Simulation summary

According to AM05, ordered Sc0.5In0.5N in P3m1 has a calculated smallest direct gap of 1.524 eV.
At the rev-vdW-DF2 level, ordered PtSe0.5Te1.5 in C2/m shows a volume of 24.8 Å³/atom.